DFT results

[RPBE ΔSCF on r2SCAN+rVV10 geometries] bare Mo(110), C atom (in C11H13Hf; bonded to 2 C and Hf, and to 2 Mo of the surface) of reacted HfCp2Me2 (split into C11H13Hf (on Mo) and CH3 (on Mo)), coverage 0.89 per nm² (remark: its lab check passed, but had no case like this; other products may be lower): Fermi-referenced C 1s XPS binding energy calibrated to a single measured peak = 284.17 eV
[HSE06 (partly with r2SCAN force constants) + T-matrix and Boltzmann transport] zinc-blende GaP (F-43m), Ta on Ga's site, neutral, 2 unpaired electrons, 1e20 defects/cm³ (remark: the same calculation in r2SCAN missed its lab check; leaves out scattering by the defect's spin or reorientation; from a small supercell, whose images affect the defect strongly): LTC at 300 K with a 20 nm boundary MFP = 6.27 W/mK, LTC at 300 K with a 100 nm boundary MFP = 12.8 W/mK, LTC at 300 K with a 1000 nm boundary MFP = 22.3 W/mK
[HSE06] wurtzite BeO, Ni_i (remark: a lower state may be missing; less sure for a partly filled d or f shell; the host's gap may be too narrow; this method missed its lab check): trap level Et − Ev (2+/+) = 3.72 eV, trap depth Ec − Et (2+/+) = 5.84 eV, trap level Et − Ev (+/0) = 5.35 eV, trap depth Ec − Et (+/0) = 4.21 eV, trap level Et − Ev (0/2-) = 8.16 eV, trap depth Ec − Et (0/2-) = 1.41 eV
[harmonic transition-state theory on RPBE//rev-vdW-DF2] RuO3(a) → RuO2(a) + O(a) on the Ru(10-11) facet: log10(kf/s⁻¹) at 200 °C = 13.0, log10(kf/s⁻¹) at 300 °C = 13.1, log10(kf/s⁻¹) at 400 °C = 13.1, log₁₀(k_−1/s⁻¹), reverse step, per site with θ = 1 for each reacting adsorbate, T = 300 °C = 1.4, log10 of the probability of reaction per surface impingement from the gas at 300 °C = 0.0
[BEEF-vdW on rev-vdW-DF2 geometries] clean TiN(100), ordered monolayer of the thiol C4H10S (R-SH → RS* + ½ H2, R = butyl), molecules packed at 3.2 per nm², 2 to a cell (remark: this kind of calculation missed its lab check; such changes were mostly too negative): work function shift ΔΦ on coating = 0.89 eV
[LAK] B2 CaCd, cell and coordinates from the r²SCAN meta-GGA: mean Fermi velocity vF = 9.32 ×10⁵ m/s
[rev-vdW-DF2] W(CH3) adsorbed on the W(110) surface: net QTAIM charge on the adsorbate = -0.05 e, adsorption-induced work function shift Δφ for a surface area of 1.14 nm² per adsorbate = -0.12 eV, highest-frequency harmonic mode of the adsorbate = 2983 1/cm
[HSE06 on r2SCAN geometries] Si3Ge (P-4m2) with In on 12.5% of the Ge sites (1.5×10²¹ cm⁻³), ordered alloy, periodic array of neutral dopants, at the undoped r2SCAN lattice, no spin-orbit coupling (remark: this method missed its lab check): theoretical change in Eg on adding as many holes to the undoped host in jellium = -0.002 eV, optical effective mass of the undoped host with the same number of holes in a jellium background = 0.374 m0, unscreened plasmon energy of the undoped host at matched hole density in a homogeneous neutralizing background = 2.36 eV
[HSE06 on r2SCAN geometries] cubic GaN (F-43m), Sc_Ga at the (111) intrinsic stacking fault, in the q = 0 charge state (remark: not checked against measurements): ΔE_seg (site adjacent to the fault plane, nearest position, negative = segregation favored) = -0.089 eV
[r2SCAN+rVV10] amorphous HfO2 film surface with an areal OH density of 6.7/nm², inhibitor layer of acetic acid (bound by AcOH + OH* → C2H3O2* + H2O), simulation cell cross-section 1.19 nm² (remark: this method missed its lab check on layers' densities and losses; one patch of a glass that a learned potential made): ΔE_rxn per added molecule, 5 → 5.9 nm⁻² = -0.13 eV, ΔE_rxn per added molecule, 5.9 → 6.7 nm⁻² = 0.25 eV
[r2SCAN on r2SCAN+rVV10 geometries] clean Si-Co-Si trilayer-terminated CoSi2(111), intact adsorbed SiH3(NEt2), surface concentration Γ = 0.91 nm⁻² (remark: at best metastable, as a reacted form is lower): surface work function in the presence of the adsorbate = 3.94 eV
[LAK on r2SCAN geometries] amorphous Ga-Zn mixed oxide with a molar Ga-to-Zn ratio of 5:1, O atom (bonded to 3 Ga and 1 Zn at 1.86 to 2.08 Å), pristine structure from quench run 2 (remark: such values missed their lab check; a learned potential made the glass): C_Q(¹⁷O) = -1.23 MHz